Computed values

When Ni3Hf2Si4 (space group P-3m1, no. 164) is calculated with MACE-MPA-0 (machine-learned potential), the mean atomic volume is 15.3 Å³/atom.
We ran PBEsol on TaSi3C2Ge2 (space group P-4m2, no. 115) and found that its mean atomic volume is 14.4 Å³/atom.